Calculated properties

## V_O in an W(110)/m-HfO2(010)/W(110) stack, 1.3 Å from the outermost electrode layer at interface 2, site with 1 Hf + 3 W nearest neighbours, areal density 9.4×10¹³ cm⁻²
PBEsol results
remark: one site in one model
Bader electron transfer from the defect to the electrode: 0.92

## Cu on W's site in amorphous W39Si23N38, mean over sites
PBEsol on r²SCAN geometries results
remark: not checked against measurements; a learned potential made the glass
substitution energy with bulk Cu and bulk W as reference states: 0.56 eV

## the gas-phase dissociative ionization e⁻ + PMe2(NEt2) → PMe(NEt2)⁺ + CH3 + 2 e⁻
r²SCAN-D4//ωB97X-D3(BJ) results
remark: not checked against measurements
Eth (thermochemical, 0 K): 8.75 eV

## indium zinc oxide (amorphous, 1 In per 1 Zn), mean spectrum of 8 random O atoms, no defects, quench #3, broadening = 1 eV, energy calibrated to expt. ZnO peak
r²SCAN with half a core hole results
remark: not checked against measurements; a learned potential made the glass
O K-edge XAS peak cross-section (1st of 2 peaks): 1.01 Mb
cross section at the 2nd of 2 maxima in the O K-edge NEXAFS: 0.99 Mb